First-principles data

r²SCAN molecular dynamics gives one impact of a neutral 25 eV Ar atom on bare Si0.5Ge0.5(100), with buckled dimers (p(2×2)) (incident along the normal, aimed at a point 0.1 Å from the highest atom, which is Ge, on a line that passes 0.09 Å from Ge at the top and 1.84 Å from Ge 1.7 Å below the top, slab at 0 K, depths below the host's highest atom, negative above it) (remark: one trajectory, not a mean) a gain in potential energy (at 54.6 fs) of 2.32 eV, a gain in potential energy (at 96.2 fs) of 10.64 eV and a gain in potential energy (at 515.4 fs) of 10.17 eV.
scalar-relativistic ωB97M-V gives a neutral Mo atom interacting with a neutral Hf atom in vacuum (lowest state found, referenced to the free atoms) (remark: not checked against measurements) an interaction energy (0.35 Å apart) of 10129.5 eV, an interaction energy (0.4 Å apart) of 6936.9 eV, an interaction energy (0.45 Å apart) of 4860.4 eV, an interaction energy (0.5 Å apart) of 3417.6 eV, an interaction energy (0.6 Å apart) of 1787.1 eV and an interaction energy (0.7 Å apart) of 1011.0 eV.
PBE0-D3(BJ)/SMD//B3LYP-D4 predicts that the reaction of Si(OH)3-OH with HCl in water that breaks the Si-O bond (direct mechanism without adduct formation, not the lowest-energy route found, 3 extra explicit waters, 1 mol L⁻¹ pre-associated etchant) (remark: this method missed its lab check) has a Gibbs energy barrier at 25 °C (largest rise from the reactants or any minimum reached first) of 79.2 kJ/mol.
rev-vdW-DF2 predicts that As on Se's site in free-standing monolayer 1T-ZrSe2 (remark: depends on the cell's size; one charge is never the lowest in HSE06 (negative U); such values missed their lab check) has a transition level above valence band (+1/0) of -0.39 eV, a transition level below conduction band (+1/0) of 0.85 eV and a transition level relative to the vacuum level (+1/0) of -6.15 eV.
harmonic transition-state theory on r²SCAN+rVV10//rev-vdW-DF2 gives the CH3N(C)CH* fragmentation step giving CH3NC* + CH* on an Rh(111) slab (remark: the same calculation in rev-vdW-DF2 missed its lab check on barriers; the slab's lower magnetic state isn't used) a log10 of the forward rate constant in s⁻¹ (200 °C) of 8.3, a log10 of the forward rate constant in s⁻¹ (300 °C) of 9.2, a log10 of the forward rate constant in s⁻¹ (400 °C) of 9.7 and a log10 of the backward rate constant in s⁻¹ (300 °C, per site at unit coverages) of -0.5.
scalar-relativistic CCSD(T) gives a neutral C atom interacting with a neutral Br atom in vacuum (energies in the center-of-mass system, collision at zero impact parameter, lowest state found) (remark: not checked against measurements) a distance of closest approach (at 1000 eV) of 0.3809 Å and a distance of closest approach (at 3000 eV) of 0.2336 Å.
rev-vdW-DF2 gives Hf/N-terminated HfN(100) with an adlayer of Cl atoms (supercell area of 1.03 nm²) (remark: not checked against measurements; the program warned about an electronic state) a mean formation energy per adsorbate (1.0 per nm², against Cl2(g)) of -3.34 eV, a mean formation energy per adsorbate (1.9 per nm², against Cl2(g)) of -3.30 eV, a mean formation energy per adsorbate (3.9 per nm², against Cl2(g)) of -3.22 eV, a mean formation energy per adsorbate (4.9 per nm², against Cl2(g)) of -3.19 eV, a mean formation energy per adsorbate (6.8 per nm², against Cl2(g)) of -3.02 eV and a mean formation energy per adsorbate (7.8 per nm², against Cl2(g)) of -2.99 eV.
a collision-limit estimate on CCSD(T)//PBE0-D3(BJ) gives the gas-phase reaction BH2Me → BH2 + Me (remark: not checked against measurements) a log10 of an upper bound on the high-pressure rate constant in s⁻¹ (200 °C) of -30.5, a log10 of an upper bound on the high-pressure rate constant in s⁻¹ (300 °C) of -22.1 and a log10 of an upper bound on the high-pressure rate constant in s⁻¹ (400 °C) of -16.2.
r²SCAN+rVV10//rev-vdW-DF2 predicts that the dissociation of adsorbed CHC to adsorbed CH and C on the Si termination of IrSi(011) (cell with b < a < c) (remark: the same calculation in rev-vdW-DF2 missed its lab check; the barrier may be too low, as DFT didn't follow the whole path) has an activation barrier from the adsorbed reactant of 2.83 eV.
r²SCAN+rVV10 predicts that a free-standing (010) film of 6 cation layers cut from polar orthorhombic (Pca21) ZrO2 (polar axis c, with 2 × (O replaced by NH) on each face per 27 Å² cell) (remark: not checked against measurements) has a mean bond length in cation layer 1 (counted from the surface, mean of both faces) of 2.112 Å, a mean bond length in cation layer 2 (counted from the surface, mean of both faces) of 2.156 Å and a mean bond length in cation layer 3 (counted from the surface, mean of both faces) of 2.152 Å.
DLPNO-CCSD(T)/CBS//B3LYP-D4 plus ωB97M-V/SMD solvation with no outer waters gives the aqueous equilibrium [Pd(H2O)4]²⁺ + C6H5N3 ⇌ [Pd(C6H5N3)(H2O)3]²⁺ + H2O (ligand, in any protonation state: benzotriazole) (remark: the same calculation in ωB97M-V/SMD missed its lab check; the method's mean absolute error on like measurements is 9.5 log units) a log10 of the binding constant at 25 °C of 9.5.
HSE06 (relaxed in HSE06) gives an O vacancy in amorphous In-Ga-Zn oxide (In:Ga:Zn = 5:1:3) (168-atom sample no. 3) (remark: a learned potential made the glass; not checked against measurements; the RPA puts such levels lower in energy) a transition level below conduction band (+2/0, between each charge's most stable site) of -0.59 eV.
LDA predicts that Sc-substituted wurtzite GaN (33.3% cation-site substitution) ((0001)-oriented film at +1% biaxial strain, single Ga32Sc16N48 special quasirandom structure, monodomain) (remark: not checked against measurements) has a piezoelectric constant e33 of 2.22 C/m², a piezoelectric constant e31 of -0.55 C/m², a piezoelectric constant e15 of -0.22 C/m² and a piezoelectric constant e31,f of a clamped film of -1.91 C/m².
r²SCAN gives Ti segregant at the Ta-terminated Cu(111)/WC-type TaN(0001) coincidence interface (optimal segregation site, A = 0.66 nm² per solute, coincidence lattice of 4:3 surface meshes, azimuthal rotation 30°, TaN strained by -0.6% and -0.6%) (remark: an idealized interface, with no sites tried inside the TaN) a shortest Ti-Cu distance from the solute of 2.44 Å, a shortest Ti-Ta distance from the solute of 2.59 Å, a Bader charge of the Ti solute of 1.24 e, a Hirshfeld magnetic moment of the Ti solute of 0.45 μB and a Voronoi volume of the Ti solute of 13.3 Å³.
LAK on r²SCAN geometries gives an O atom (bonded to 1 In and 3 Zn at 2.02 to 2.17 Å) in amorphous In-Ga-Zn-O (In:Ga:Zn = 1:1:2) (sample 2, generated by quenching, no defect introduced) (remark: such values missed their lab check; a learned potential made the glass) a quadrupole coupling C_Q of ¹⁷O of 1.62 MHz.
TASK gives interstitial C near the interface of SiO2 on the polar faces of 4H-SiC (6.1 Å into the 4H-SiC from interface 2, the C face, (000-1), of 4H-SiC against SiO2, bonded to 1 C + 2 Si at charge +2, bonded to 4 Si at charge -2) (remark: one site in one model; shallow levels aren't counted; a lower state of another sort isn't counted; the defect moves or rebonds away from this site) a stable charge with the Fermi level at the VBM of 4H-SiC of 2 e and a stable charge with the Fermi level at the CBM of 4H-SiC of -2 e.
r²SCAN predicts that Ag at the Σ5 (210)[001] symmetric tilt grain boundary in fcc Ir (substituting for Ir, 6.05 solute atoms per nm²) has a shortest Ag-Ir distance of 2.83 Å, a Bader charge of the Ag solute of 0.22 e and an expansion normal to the boundary, relative to the clean one of 0.17 Å.
PBE0-D3(BJ)/SMD//B3LYP-D4 gives the aqueous cleavage of the Si-H bond of Si-H on the dimer of a nine-atom cage cut from Si(100) and capped with H (a cluster model of silicon) by HF2⁻ (3 additional explicit H₂O, etchant at 1 mol L⁻¹, associative reaction path) (remark: this method missed its lab check) a Gibbs energy barrier at 25 °C (largest rise from the reactants or any minimum reached first) of 107.9 kJ/mol and a log10 of the Eyring rate per bond in s⁻¹ (25 °C, 1 mol/L of etchant) of -6.1.
PBEsol on r²SCAN geometries gives one impact of a neutral 6.8 eV Xe atom on bare Pt(111) slab (incidence angle 45° from the surface normal, impact parameters 0.88 and 1.29 Å to two top-layer Pt atoms, slab at 0 K, at peak force on the projectile) (remark: not checked against measurements; one trajectory, not a mean) a potential energy (relative to the slab at rest and the projectile far away) of 2.76 eV.
r²SCAN+rVV10 gives the etch step HCl(g) → Cl (on 1 W) + H (on 1 O) (HCl splitting its H-Cl bond, starting over W and O) on adsorbate-free m-WO3(001) (1.08 nm² supercell) a Cl-H distance at the transition state (a bond that the reaction breaks) of 1.46 Å and a lower bound on the transition state's imaginary frequency of 224 cm-1.
GGA-PBEsol gives the solute element Sn at the (110)-oriented free surface of molybdenum [Im-3m] ((5 4 -1) vicinal slab, no reconstruction, steps ∥ [1-11], terraces 11.5 Å across, 1 Sn/8.1 Å of step, Sn-for-Mo substitution in the surface layer at mid-terrace) a height above the unrelaxed terrace of 0.48 Å and a shortest Sn-Mo distance of 2.83 Å.
r²SCAN gives phosphorus substituted for silicon at the coincidence interface between silicon-terminated CoSi2(111) and ruthenium (0001) (1 solute per 0.86 nm², 7:13 surface unit cell match, twist angle 5.2°, Ru strain 2% and 2%) (remark: not checked against measurements; an idealized interface, with no sites tried inside the Ru; the conductor would break within itself first) a free-surface segregation energy from a substitutional site in bulk CoSi2 (negative if bound) (solute on the CoSi2 fracture surface) of -0.88 eV.
r²SCAN predicts that Te substituting for O (TeO) in α-quartz silicon dioxide (M_tot = 2 μ_B at q = +2, M_tot = 1 μ_B at q = +1, metastable state at q = +1) (remark: from an extrapolated curve; such values missed their lab check) has a relaxation energy (charge +2, from the geometry of charge +1) of 2.12 eV.
DD-PBE0 on HSE06 geometries gives the H–Si complex (H_i–Si_N) in beta-trisilicon tetranitride (charge +1, spin 1/2, on the N site with 3 Si at a mean 1.74 Å, about Cs symmetry, nucleus: H with 1 Si at 1.47 Å, part of the defect, 1.47 Å from the atom with the most spin) (remark: this charge is never the stable one) an isotropic ¹H hyperfine coupling a of -14.8 MHz, an axial ¹H hyperfine coupling b (A∥ = a + 2b) of 3.78 MHz and a net spin on the atom (in its Voronoi cell) of 0.002 electrons.